Simulation summary

- Zn<sub>5</sub>TeS<sub>2</sub>Se<sub>2</sub> (space group P1): r²SCAN+D4 highest Γ-point phonon frequency of the simulation cell 311.0 cm-1
- Na<sub>3</sub>Sr<sub>3</sub>Sb<sub>2</sub>Bi, (10-10)-oriented slab, ~14 Å thick, indexed on the ordered crystal's axes, outermost Sr replaced by Ca: r²SCAN CBM depth below vacuum 2.37 eV